formula; symmetry; case; functional; result
Ta2Mo4C3; C2/m, #12; C2/m order with 44% unlike pairs; PBEsol; "density of electronic states g(E) within roughly 0.2 eV on either side of the Fermi level 0.435 states/eV per atom; energy relative to the C2/m ordering with 50% unlike pairs 16.01 meV/atom"
Ti2AlN; P63/mmc; -0.75% biaxial strain in the (11-20) plane; MACE-MPA-0 (machine-learned potential); "energy difference ΔE with respect to the unstrained lattice 1.763 meV/atom; half-trace of the in-plane stress tensor (compression negative) -2.888 GPa"